Computed values

crystal  space group  case  theory  remark  result
rhombohedral LAO  R-3c  hydrogen at an interstitial site (H_i), in the lowest form on its migration path  r²SCAN  rough, as the host's stress is far from linear; a rival form or path lies close; not checked against measurements  lowest diagonal component of the elastic dipole tensor in its principal axes, for charge state -1 and a Fermi level at the valence band edge (positive if it swells the crystal) -2.7 eV; middle principal elastic dipole moment at charge -1, Fermi level at VBM (sign convention: positive expands the crystal) 12.2 eV; largest eigenvalue of the defect force-dipole tensor at charge -1, with the Fermi level at the valence band edge (positive when the defect expands the lattice) 13.4 eV
wurtzite gallium nitride  P6_3mc  nickel at an interstitial site (Ni_i), in its lowest form at each charge  HSE  not checked against measurements  lowest diagonal component of the elastic dipole tensor in its principal axes, for charge state +1 and a Fermi level at the valence band edge (positive if it swells the crystal) 12.5 eV; middle principal elastic dipole moment at charge +1, Fermi level at VBM (sign convention: positive expands the crystal) 13.4 eV; largest eigenvalue of the defect force-dipole tensor at charge +1, with the Fermi level at the valence band edge (positive when the defect expands the lattice) 15.9 eV